Computed values

At the DFT (PBE) level, the (010) surface plane of KCdCl3 (potassium cadmium chloride) (space group No. 62) (t_film = 8.1 Å) shows an E_vac − E_VBM of 7.1 eV.

At the r²SCAN+rVV10 level, a nanosheet of Janus SnSSe (space group No. 156) (1-layer-thick film) (remark: doubtful) shows an E_vac − E_VBM of 6.7 eV.

According to HSE06@PBE, a film, in (10-10) orientation, of ZnS (zinc sulfide) (thickness ≈ 10 Å, O substituted for the outermost S) has an E_vac − E_VBM of 6.5 eV.

At the DFT (PBEsol) level, the (100) surface of Sc2InN3 (space group C2/m) (9.6 Å film) shows an E_vac − E_VBM of 4.1 eV.

At the r²SCAN+D3(BJ) level, a nanosheet of BiSbSe3 (space group No. 160) (3L) (remark: doubtful) shows an E_vac − E_VBM of 5.5 eV.

At the HSE06@PBE level, W_Mo in a sheet of MoS2 (molybdenum sulfide) (1 in every 12 substituted) shows an E_vac − E_VBM of 6.1 eV.

At the DFT (PBEsol) level, the (010) surface of HfTiS4 (space group Cmmm) (16.8 Å film) shows an E_vac − E_VBM of 6.2 eV.

At the r²SCAN+D3(BJ) level, a sheet of Sb4Se3Te3 (space group Cm) (2 layers) (remark: doubtful) shows an E_vac − E_VBM of 5.2 eV.

According to DFT (PBE), the (001) surface plane of GeSi2 (space group No. 15) (12.9 Å slab, dangling bonds saturated with H) has an E_vac − E_VBM of 4.5 eV.

According to DFT-LDA, the (110) surface plane of ZnO (zinc oxide) (space group No. 216) (t_film = 11.3 Å) has an E_vac − E_VBM of 6.3 eV. In experiments on ZnO (P63mc), the ionisation energy is 7.3 eV (n-type, depends on adsorbed gases).

At the DFT (PBEsol) level, the (11-20) surface plane of MgZnO2 (magnesium zinc oxide) (space group No. 156) (t_film = 8.2 Å) shows an E_vac − E_VBM of 5.7 eV.

At the rSCAN level, the (110) surface plane of zinc blende MgTe (t_film = 6.9 Å) shows an E_vac − E_VBM of 6.0 eV.

At the RPBE+D3 level, the (100) surface plane of PbCaO2 (lead calcium oxide) (space group No. 51) (t_film = 7.4 Å) shows an E_vac − E_VBM of 3.1 eV.

At the PW91 level, a nanosheet of GeSb2Se2Te2 (space group No. 160) (2L) (remark: doubtful) shows an E_vac − E_VBM of 5.6 eV.

At the DFT (PBEsol) level, the (0001) surface of beta-Ge3N4 (space group P63/m) (6.2 Å film) shows an E_vac − E_VBM of 6.3 eV.

According to DFT (PBEsol), the (100) surface plane of Cd4HgTe5 (cadmium mercury telluride) (space group No. 82) (t_film = 15.4 Å) has an E_vac − E_VBM of 5.1 eV.